Within PBEsol+DMFT, Sc2MnCuSi4 (Amm2, No. 38) (on the lattice of Sc2MnCuGa4) is found to have a largest lasting magnetic moment of any d shell in the paramagnetic regime of 0.654 μB, a maximum instantaneous local moment of a d shell of 2.036 μB and a quasi-particle mass in units of the bare band mass of 1.353.
Li2CaAg2As2 (R-3m, No. 166) was studied in WC (remark: doubtful: it includes the strain energy of another functional's geometry), where its formation enthalpy equals -0.6 eV atom⁻¹.
Within r²SCAN, CoNi2Al3 (P4/mmm, No. 123) is found to have a volume of 12 Å3/atom.
Within r²SCAN, PdCuAuIn (Pmmm) is found to have a formation enthalpy of -0.3 eV atom⁻¹.
Within PET-OMat-S (machine-learned potential), Zr4BN3 (Pm-3m, No. 221) (at 6 GPa) is found to have a volume of 12 Å3/atom.
Co3Ir3Al5Ge (Cmm2, No. 35) was studied in PBEsol, where its magnetic moment equals 0.1 μB/atom.
Bi3AsTe6 (R3m, No. 160) was studied in rev-vdW-DF2, where its formation enthalpy equals -0.2 eV atom⁻¹.
Within mBJ, Ba2ScNbO6 (Amm2, No. 38) is found to have a m_h* (harmonic average over directions) of 1.957 m_e.
Na3Mn2BiO6 (C2, No. 5) (+0.75% biaxial strain in the (001) plane) was studied in HSE06, where its computed bandgap equals 2.3 eV.
TaNb2MoCo8 (P3m1) (at 10 GPa) was studied in r²SCAN (remark: doubtful), where its largest on-site spin moment equals 1.689 μB.
Within TM, BaLa2Pt (R-3m, No. 166) is found to have a formation enthalpy of -0.4 eV atom⁻¹.
CoPt3Al12 (P4/mmm) (-2.25% biaxial strain in the (001) plane, other dimensions held) was studied in WC, where its density of electronic states g(E) within roughly 0.4 eV on either side of the Fermi level equals 0.395 states/eV per atom.
LaPtAuCd2 (P4/nmm, No. 129) was studied in PBEsol, where its density of electronic states g(E) within roughly 0.2 eV on either side of the Fermi level equals 0.401 states/eV per atom.
BeK2SiTeSe3 (P1) was studied in r²SCAN, where its conduction-band effective mass equals 1.18 m_e.
Within vdW-DF, CsSnH (P21/m, No. 11) is found to have a conduction-band effective mass of 0.16 m_e.
Within HSE06, Cu4Zn2SnGeSe8 (C2, No. 5) is found to have a computed lowest direct band-gap energy E_dir of 1.008 eV.